| crystal | symmetry | functional | calculated VBM–CBM gap [eV] |
|---|---|---|---|
| Ti₈Al₃Ga₃ | No. 12 | DFT (LDA) | 0.00 |